Simulation summary

* aqueous oxidation of the Si-C bond of Si(OH)3-CH3 (a cluster model of a low-k organosilicate) by peracetic acid, 3 further explicit waters, etchant at 1 mol/L, an alternative to the lowest path found, multistep oxidation: LC-ωPBE-D3(BJ)/SMD//B3LYP-D4 (remark: this method missed its lab check; a structure keeps a stray imaginary mode) Gibbs energy barrier at 25 °C (largest rise from the reactants or any minimum reached first) 190.9 kJ/mol
* NbCl$_{4}$(AsH$_{3}$) + Cl channel of gas-phase NbCl$_{5}$(AsH$_{3}$) dissociation: B2GP-PLYP-D3(BJ)//ωB97X-D3(BJ) (remark: not checked against measurements) bond dissociation energy at 0 K 3.07 eV
* the aqueous cleavage of the Si-C bond of Si(CH2SiH3)2F-CH2SiH3 (a cluster model of SiC or SiCO) by water, 3 further explicit waters, in pure water, associative path: PBE0-D3(BJ)/SMD//B3LYP-D4 (remark: this method missed its lab check; the change with temperature is unreliable) log10 of the Eyring rate per bond in s⁻¹ (80 °C, in pure water) -14.8, log10 of the Eyring rate per bond in s⁻¹ (160 °C, in pure water) -11.2
* amorphous SiO2 with 4.1 OH per nm², reaction [C4H12NSi]* + Ru(cymene)(chd) → [C4H12NSi]Ru(cymene)* + chd (Ru(cymene)(chd) = (1,3-cyclohexadiene)(p-cymene)ruthenium) at a full inhibitor layer of bis(dimethylamino)dimethylsilane (bound by SiMe2(NMe2)2 + H* → SiC4H12N* + C2H7N; 2.1 per nm²), less one molecule per cell,, 1.45 nm² cell, gas at 10 Pa: transition-state theory on optB88-vdW//r2SCAN+rVV10 (remark: not checked against measurements; from a constrained structure, not a true saddle; one patch of a glass that a learned potential made; the reference layer relaxed to a lower form; the slab has a lower form; the true top may be higher; with estimated vibrations) log10 of the rate constant of the reaction from the adsorbed state in s⁻¹ (250 °C) -13.3